Be₂MgTe₃ (space group #9)
functional: DFT (PBEsol)
mh* (harmonic average over directions): 0.358 m0
G_VRH: 25.11 GPa
polycrystalline Young's modulus (Hill): 64.63 GPa
ν (Hill average): 0.287
polycrystalline longitudinal elastic wave velocity vl: 4.261 km s⁻¹

O₆SbSr₂Y (space group #12)
functional: DFT (PBEsol)
remark: doubtful
mh* (harmonic average over directions): 2.264 m0

C₃Si₂Ti (space group #25)
functional: HLE17
remark: doubtful
mh* (harmonic average over directions): 1.871 m0

AlAuTe₂ (space group #122)
functional: SOGGA
remark: doubtful: the gap is so narrow that the bands may be inverted
mh* (harmonic average over directions): 0.083 m0

Na6OSI2 (space group Fm-3m)
functional: DFT (r2SCAN)
mh* (harmonic average over directions): 1.250 m0

MgSrTe₂ (space group #166)
functional: DFT (r2SCAN)
mh* (harmonic average over directions): 0.345 m0

Li4SrSb2 (space group R-3m)
functional: DFT (r2SCAN)
mh* (harmonic average over directions): 0.324 m0

GaGeKS₂Se₂ (space group #5)
functional: AK13
mh* (harmonic average over directions): 2.466 m0

AsCa₂K₂P (space group #99)
functional: DFT (PBEsol)
mh* (harmonic average over directions): 1.156 m0
G_VRH: 11.33 GPa
polycrystalline Young's modulus (Hill): 29.43 GPa
c11: 50.20 GPa
c12: 3.37 GPa

Ba₂O₆ScTa (space group #38)
functional: DFT (LDA)
remark: doubtful
mh* (harmonic average over directions): 1.611 m0

NaS₅Tl (space group #8)
functional: DFT (PBEsol)
remark: doubtful
mh* (harmonic average over directions): 1.135 m0

SnHfO3 (space group R3m)
functional: DFT (PBEsol)
mh* (harmonic average over directions): 0.845 m0
G_VRH: 57.47 GPa
polycrystalline Young's modulus (Hill): 150.8 GPa
c11: 250.9 GPa
c12: 125.0 GPa